Computed values

crystal & space group & functional & shear modulus (Hill average) [GPa] & Young's modulus (Hill average) [GPa] & elastic constant C11 [GPa] & elastic constant C12 [GPa] & elastic constant C13 [GPa] & elastic constant C33 [GPa] \\
\hline
HgCd4S2Te3 & R3m & MACE-MPA-0 (machine-learned potential) & 13.90 & 37.23 & 61.11 & 28.50 & 24.61 & 68.75 \\